Calculated properties

Mg₂Ca₁₃ (space group P-1) | DFT (r2SCAN) | shortest Ca–Mg distance: 3.44 Å | shortest Ca–Ca distance: 3.57 Å
Ga₂InAgBr₈ (space group P-3) | r2SCAN+rVV10 | shortest Ga–Br distance: 2.33 Å | shortest Ag–Br distance: 2.83 Å | shortest In–Br distance: 3.78 Å